DFT results

* rhombohedral Na2TaNbO6 in R3: DFT (PBEsol) (remark: doubtful: the cell and its end members may not have kept one structure) energy of mixing from NaNbO3 and NaTaO3 in the R3c structure 2.133 meV/atom